DFT results

lanthanum aluminum germanide LaAl2Ge2 (#164), biaxially strained by +1.5% in the (0001) plane
functional: PET-MAD-S 1.6 (machine-learned potential)
remark: without LO-TO splitting
highest zone-center phonon: 278 cm-1

La2Au2GeIn (#156), +3% strain along the [1-100] axis, no transverse cell relaxation
functional: PET-OMat-S (machine-learned potential)
energy relative to the unstrained cell: 7.225 meV/atom
uniaxial stress, positive in tension: 2.980 GPa

Ti-Ni-Al compound TiNiAl2 (#26), biaxially strained by +1% in the (100) plane
functional: PBEsol
density of states within about 0.2 eV of the Fermi level: 0.785 states/eV per atom
energy relative to the unstrained cell: 1.518 meV/atom
mean in-plane stress, positive in tension: 2.166 GPa

Mn-Sn compound Mn3Sn (#194), moments aligned ferromagnetically
functional: AM05
volume: 13 Å³/atom

Mg-Ta-Sc compound MgTaSc2 (#25), at p = 8 GPa
functional: PBEsol
volume: 19 Å³/atom

HfZrO4 (P-4m2), +3.6% biaxial strain in the (001) plane, other dimensions held
functional: HSE06@PBE
theoretical smallest direct gap: 5.765 eV

strontium niobium sulfide Sr3Nb2S7 (#12)
functional: PET-OMat-S (machine-learned potential)
lowest optical phonon at the zone centre (negative if imaginary): -28.14 cm⁻¹

bismuth indium oxide BiIn3O6 (#146), biaxially strained by +2.4% in the (11-20) plane
functional: HSE06@PBE
theoretical smallest direct gap: 3.370 eV

calcium silver gallium antimonide CaAgGaSb2 (#156), biaxially strained by +2% in the (0001) plane
functional: PBEsol
volume: 27 Å³/atom

GaAlPSb (#25)
functional: MACE-MPA-0 (machine-learned potential)
lowest optical phonon at the zone centre (negative if imaginary): 82.38 cm⁻¹

Sr-Ni-Ag compound SrNi2Ag3 (#191), biaxially strained by -1% in the (0001) plane
functional: MACE-MPA-0 (machine-learned potential)
energy relative to the unstrained cell: 1.297 meV/atom
mean in-plane stress, positive in tension: -1.097 GPa

VN (vanadium(III) nitride) (#194)
functional: r²SCAN
density: 6.255 g/cm³
mean distance to the nearest neighbour: 2.063 Å
lattice constant a: 2.749 Å
lattice constant c: 5.268 Å
mean distance from the V site to its 6 nearest neighbours: 2.063 Å
lab value: VN (Fm-3m): density 5.97 g/cm³

manganese zinc oxide MnZnO3 (#155), biaxially strained by -3% in the (0001) plane
functional: PBEsol
lattice constant a: 4.849 Å
lattice constant c: 13.64 Å
density: 6.035 g/cm³
mean distance to the nearest neighbour: 1.894 Å
shortest distance from Zn to its first shell of neighbours: 1.949 Å
longest distance from Zn to its first shell of neighbours: 2.167 Å

WVS3Se (#156)
functional: PBE+D3(BJ)
magnetic moment: 0.1 μB/atom

Ca3Hf3Si2C2 (#115)
functional: r²SCAN
density: 6.305 g/cm³
mean distance to the nearest neighbour: 2.443 Å
lattice constant a: 4.590 Å
lattice constant c: 9.200 Å
mean distance from the Si site to its 12 nearest neighbours: 3.249 Å

Ge8S3Se4Te (#6), strained +1.5% in shear between [001] and [010]
functional: LDA
theoretical smallest direct gap: 0.656 eV